Calculated properties

compound  case  theory  remark  result
gaseous BMe2(NMe2)  name: (dimethylamino)dimethylborane  B2GP-PLYP-D3(BJ)//ωB97X-D3(BJ)  -  vertical ionization energy 9.00 eV
amorphous InGaZnO4 of low density (5.53 g/cm³)  O atom (bonded to 1 In and 2 Ga; 3.33 Å from the defect) at an O vacancy holding one H (charge -1; as H on metal; the missing O was bonded to 2 In and 1 Zn; nearest metals Zn at 1.7 Å, In at 1.7 Å, In at 2.3 Å, Zn at 3.2 Å and In at 3.3 Å)  DFT-r2SCAN  such values missed their lab check; a learned potential made the glass; metals trap two of the electrons, and in HSE06 such forms are almost never as stable as charge +1  ¹⁷O quadrupole coupling constant (C_Q) 5.53 MHz; EFG asymmetry parameter η 0.43
CH2CCHC adsorbed on Al/Ir-terminated IrAl(110)  -  r²SCAN+rVV10//rev-vdW-DF2  the same calculation in rev-vdW-DF2 missed its lab check  formation energy referenced to gas-phase CH4 and H2 5.60 eV
the gas-phase dissociative electron attachment e⁻ + SnH2(NMe2)2 → SnH2(NMe2) + NMe2⁻  -  ωB97M-V//ωB97X-D3(BJ)  not checked against measurements  thermochemical onset at 0 K 1.99 eV